Within r²SCAN+rVV10, Se substituting for Fe in LiLa2FeO6 (R-3) (1 in 4) (remark: not the ground state) is found to have a net μ<sub>spin</sub> per cell of 8 Bohr magnetons and a maximum spin magnetic moment on a single atom of 2.209 Bohr magnetons.

A neutral F vacancy (site 2 of 3) in a sheet of AuCoF6 (32-atom cell) was studied in LDA+U, where its net μ<sub>spin</sub> per cell equals 15 Bohr magnetons and its maximum spin magnetic moment on a single atom equals 3.018 Bohr magnetons.

The H<sub>O</sub> defect in α-cristobalite germanium dioxide (#92) (1 in 16) was studied in r2SCAN, where its net μ<sub>spin</sub> per cell equals 1 Bohr magnetons and its maximum spin magnetic moment on a single atom equals 0.142 Bohr magnetons.

The In<sub>I</sub><sup>×</sup> defect (site 1 of 3) in TlIn<sub>4</sub>I<sub>5</sub> (#166) (30-atom cell) was studied in PBEsol, where its net μ<sub>spin</sub> per cell equals 2 Bohr magnetons and its maximum spin magnetic moment on a single atom equals 0.308 Bohr magnetons.

Within r²SCAN+rVV10, the V<sub>Ga</sub><sup>×</sup> defect in TlGaF<sub>6</sub> (#148) (32-atom cell) is found to have a net μ<sub>spin</sub> per cell of 3 Bohr magnetons and a maximum spin magnetic moment on a single atom of 0.525 Bohr magnetons.

Within EV93, the Cu<sub>i</sub><sup>×</sup> defect in RbAuS<sub>2</sub>O<sub>8</sub> (#2) (36-atom cell) is found to have a net μ<sub>spin</sub> per cell of 0.993 Bohr magnetons and a maximum spin magnetic moment on a single atom of 0.542 Bohr magnetons.

Within r2SCAN, Au substituting for W in WO3 (P-421m) (25% Au) (remark: doubtful) is found to have a net μ<sub>spin</sub> per cell of 1 Bohr magnetons and a maximum spin magnetic moment on a single atom of 0.230 Bohr magnetons.

Within DD-PBE0, the Ca<sub>Y</sub> defect in orthorhombic lanthanum yttrium oxide (1 in 8) is found to have a net μ<sub>spin</sub> per cell of 1 Bohr magnetons.

Within PBEsol, the Cl<sub>S</sub> defect (3-fold site) in AgPbAsS<sub>3</sub> (#14) (1 in 12) (remark: doubtful) is found to have a net μ<sub>spin</sub> per cell of 0.500 Bohr magnetons and a maximum spin magnetic moment on a single atom of 0.112 Bohr magnetons.

The Sr<sub>K</sub> defect in a sheet of KOsOBr<sub>4</sub> (1 in 4) was studied in r2SCAN (remark: doubtful: the cells may be in different spin or electronic states, so their differences needn't come from the stated change), where its net μ<sub>spin</sub> per cell equals 1.621 Bohr magnetons.

Ti substituting for I in CsIO3 (Pmn21) (1 in 6) was studied in LDA, where its net μ<sub>spin</sub> per cell equals 1 Bohr magnetons and its maximum spin magnetic moment on a single atom equals 0.605 Bohr magnetons.

The In<sub>Al</sub> defect in Y<sub>2</sub>Co<sub>3</sub>AlGe<sub>4</sub> (#115) (1 in 4) was studied in PBEsol (remark: doubtful), where its net μ<sub>spin</sub> per cell equals 1.144 Bohr magnetons.

Within PBEsol, the V<sub>Zn</sub><sup>×</sup> defect in CdZn<sub>3</sub>Sn<sub>2</sub>O<sub>8</sub> (#166) (28-atom cell) is found to have a net μ<sub>spin</sub> per cell of 2 Bohr magnetons and a maximum spin magnetic moment on a single atom of 0.186 Bohr magnetons.

Within PBEsol, Zr substituting for Ag (site 1 of 2) in Ag3PS4 (Pmn21) (1 in 12) (remark: doubtful: the moment doesn't fit the electron count, so bands are partly filled on this k-mesh) is found to have a net μ<sub>spin</sub> per cell of 0.676 Bohr magnetons and a maximum spin magnetic moment on a single atom of 0.111 Bohr magnetons.

Co substituting for Al in AlN (F-43m) (12.5% Co) was studied in LDA, where its net μ<sub>spin</sub> per cell equals 3.968 Bohr magnetons and its maximum spin magnetic moment on a single atom equals 2.511 Bohr magnetons.

The Mn<sub>Co</sub> defect (site 1 of 2) in Co<sub>4</sub>NiSi<sub>10</sub> (#139) (12.5% Mn) was studied in v2-sregTM (remark: doubtful), where its net μ<sub>spin</sub> per cell equals 1.558 Bohr magnetons and its maximum spin magnetic moment on a single atom equals 1.298 Bohr magnetons.